First-principles data

Formula & Symmetry & Case & Functional & Remark & Result & experimental value \\
\hline
Nb$_{2}$Ca$_{2}$O$_{7}$ & C2/m, #12 & (110) facet, 5.5 Å thick film & r²SCAN+rVV10 & - & electron affinity χ 2.73 eV & - \\
Ga$_{3}$InP$_{3}$Sb & Pmm2, #25 & As substitutional on Sb, 1 of 4 replaced & r2SCAN & - & calculated width of the largest electronic gap close to E$_{F}$ 0.519 eV; calculated E$_{LUMO}$ − E$_{HOMO}$ 0.519 eV & - \\
Al$_{2}$GaCu$_{8}$ & P$\bar{1}$, #2 & - & HSE06 & - & density of states within about 0.4 eV of the Fermi energy 0.226 states/eV per atom & - \\
Zn$_{2}$IrMg & I4/mmm, #139 & (100) facet, 3.8 Å thick film & HISS+SOC & doubtful: it includes the strain energy of another functional's geometry & E$_{surf}$ 1.18 J/m² & - \\
Ni$_{4}$CaSi$_{6}$ & I$\bar{4}$2m, #121 & - & PBEsol & - & formation energy from the elements -0.46 eV per atom & - \\
Zr$_{6}$CN$_{2}$ & P$\bar{3}$1m, #162 & (10$\bar{1}$0) facet, 14.7 Å thick film & HSE06 & - & calculated VBM–CBM gap 0.00 eV & - \\
NbRb$_{2}$Cl$_{6}$ & Fm$\bar{3}$m, #225 & Ta substitutional on Nb, 1 of 4 replaced & r²SCAN+D3(BJ) & - & substitution energy E$_{sub}$ -0.09 eV & - \\
CaLa2Ag6 & P6/mmm & - & PET-OMat-S (machine-learned potential) & - & formation energy from the elements -0.30 eV per atom & - \\
Sn$_{2}$GeSi & P2$_{1}$/m, #11 & (010) facet, hydrogen-terminated film, 8.6 Å thick & LAK & - & ionization energy 4.73 eV & - \\
orthorhombic Cu$_{2}$GeSe$_{3}$ & - & - & r2SCAN & - & formation energy from the elements -0.30 eV per atom & formation enthalpy -173.9 kJ/mol (298 K, EMF) \\
Al$_{3}$NP$_{2}$ & P$\bar{4}$m2, #115 & neutral antisite P on the Al sublattice (site 2 of 3), pure-element reservoirs, 48-atom supercell & r2SCAN & - & defect formation enthalpy ΔH$_{f}$ 2.99 eV & - \\
Co5GaAl4 & P4/mmm & (101) surface, 11.1 Å film & PBEsol & - & density of states within about 0.2 eV of the Fermi energy 0.602 states/eV per atom; spin polarisation near the Fermi level -19.06 %; largest atomic spin magnetic moment 1.359 μ_B & - \\
Ga$_{2}$PtY$_{3}$Mg$_{3}$ & P31m, #157 & neutral antisite Y on the Mg sublattice, 27-atom supercell & PBEsol & - & density of states within about 0.4 eV of the Fermi energy 0.664 states/eV per atom & - \\
AlZnNiSc & Imm2, #44 & - & PBEsol & - & Debye temperature from elastic constants 410.8 K & - \\
CuIrTi$_{4}$ & P4/mmm, #123 & - & r2SCAN & - & density of states within about 0.2 eV of the Fermi energy 0.501 states/eV per atom & - \\
CrMoW & P3m1, #156 & - & r2SCAN & - & lattice parameter along the a axis 4.328 Å; c 5.313 Å & - \\